crystal	case	functional	remark	result
amorphous indium gallium zinc oxide with an atomic ratio of In:Ga:Zn = 1:4:1	Ga atom (bonded to 4 O; 3.82 Å from the defect) at an O vacancy holding one H (charge -1; as H on metal; the missing O was bonded to 2 Ga and 1 Zn; nearest metals Ga at 1.5 Å, Ga at 1.5 Å, Zn at 2.1 Å, Zn at 3.5 Å and Zn at 3.6 Å)	r2SCAN meta-GGA	such values missed their lab check; a learned potential made the glass; metals trap two of the electrons, and in HSE06 such forms are almost never as stable as charge +1	⁷¹Ga quadrupolar coupling constant C_Q 21.7 MHz; EFG asymmetry parameter η 0.35
Ga2O3 in the amorphous state	Ga atom (bonded to 4 O; 3.37 Å from the defect) at an O vacancy with one H 2.3 Å away (charge -1; as H on metal; the missing O was bonded to 3 Ga; the metals nearest to the vacant site are Ga at 1.0 Å, Ga at 1.7 Å, Ga at 3.0 Å, Ga at 3.5 Å and Ga at 3.6 Å)	LAK on r²SCAN geometries	such values missed their lab check; a learned potential made the glass; metals trap two of the electrons; includes a lasting rearrangement of the glass; the sign means little, as η is near 1	⁷¹Ga quadrupolar coupling constant C_Q -17.8 MHz
amorphous oxide of In and Ga in the atomic ratio 1:5	Ga atom (bonded to 4 O at 1.82 to 1.89 Å), defect-free, quenched sample 3	LAK on r²SCAN geometries	such values missed their lab check; a learned potential made the glass	⁷¹Ga quadrupolar coupling constant C_Q -18.4 MHz
amorphous oxide of Ga and Zn in the atomic ratio 2:1	Ga atom (bonded to 4 O; 3.62 Å from the defect) at an O vacancy (charge 0; the missing O was bonded to 2 Ga and 1 Zn; nearest metals Ga at 1.4 Å, Ga at 1.7 Å, Zn at 2.3 Å, Ga at 3.1 Å and Ga at 3.1 Å)	HSE06 on r²SCAN geometries	such values missed their lab check; a learned potential made the glass	⁷¹Ga quadrupolar coupling constant C_Q -11.7 MHz
amorphous oxide of In and Ga in the atomic ratio 1:2	Ga atom (bonded to 5 O at 1.91 to 2.00 Å), defect-free, quenched sample 3	r²SCAN with semicore states	such values missed their lab check; a learned potential made the glass	⁷¹Ga quadrupolar coupling constant C_Q -14.4 MHz
amorphous oxide of In and Ga in the atomic ratio 1:1	Ga atom (bonded to 4 O; 3.93 Å from the defect) at an O vacancy holding two H (charge 0; as two H on metals; the missing O was bonded to 2 In and 2 Ga; nearest metals Ga at 2.2 Å, Ga at 2.2 Å, In at 2.3 Å, In at 2.8 Å and In at 3.4 Å)	LAK on r²SCAN geometries	such values missed their lab check; a learned potential made the glass	⁷¹Ga quadrupolar coupling constant C_Q 10.0 MHz
amorphous oxide of Ga and Zn in the atomic ratio 1:1	Ga atom (bonded to 4 O; 3.80 Å from the defect) at interstitial H (charge -1; as a hydroxyl; nearest metals Zn at 2.3 Å, Zn at 2.4 Å, Ga at 2.6 Å, Zn at 2.9 Å and Ga at 2.9 Å)	LAK on r²SCAN geometries	such values missed their lab check; a learned potential made the glass; metals trap two of the electrons; includes a lasting rearrangement of the glass	⁷¹Ga quadrupolar coupling constant C_Q 16.2 MHz
amorphous Ga-Zn oxide (Ga:Zn = 5:1)	Ga atom (neighbours O at 1.86, 1.90 and 1.91 Å; H at 1.54 Å; nearest metal Zn at 3.09 Å; 1.54 Å from the defect) at interstitial H (charge -1; as H on metal; nearest metals Ga at 1.5 Å, Ga at 2.7 Å, Ga at 2.8 Å, Ga at 3.2 Å and Zn at 3.4 Å)	HSE06 on r²SCAN geometries	such values missed their lab check; a learned potential made the glass; usually not the lowest form at this charge	⁷¹Ga quadrupolar coupling constant C_Q -28.5 MHz; EFG asymmetry parameter η 0.46